Simulation summary

When trigonal Hf6C (2-1-11) in P-31m is calculated with r²SCAN, the work function is 3.9 eV.
When trigonal InCd3Au2 (10-11) in P3m1 is calculated with r²SCAN (remark: perhaps lowered by a distortion), the surface energy is 0.5 J/m2.
When rhombohedral ScNaTe2 in R-3m is calculated with HSE, the formation energy is -1.4 eV/atom.
When rhombohedral GaIrBa2 in R3m is calculated with r2SCAN+rVV10 (remark: the magnetic order is undecided), the largest atomic moment is 0.03 μB, the magnetisation is 0.03 T and the size of the spin polarisation at Fermi level is 8 %.